DFT results

formula & system & theory & remark & energy of a hydroxyl with two nearby trapped electrons relative to the hydride in charge state -1 [eV] \\
\hline
hydrogen interstitial (H_i) in a-Al-Sn-Zn-O with Al:Sn:Zn = 1:2:4 & site mean & DFT-HSE06 & a learned potential made the glass; not checked against measurements; some of its traps are shallow in r2SCAN, and may ionise in a larger cell & -0.76 \\